{"formula": "RbLiZnF6", "sg": "P312", "case": "-0.75% uniaxial strain along [0001]", "xc": "r²SCAN", "remark": "doubtful: the average over energy may be far from the value at the Fermi level itself, and can even change the other way", "density of states within about 0.2 eV of the Fermi level [states/eV per atom]": 1.140}
{"formula": "hexagonal SrPdCu4", "sg": "P-6m2", "xc": "SCAN+rVV10", "density of states within about 0.2 eV of the Fermi level [states/eV per atom]": 0.273}